Calculations on a 2D sheet of rhombohedral boron nitride (layer count 1) with non-SCC DFTB+LJ (tight binding) yield an electron effective mass of 0.53 m_e.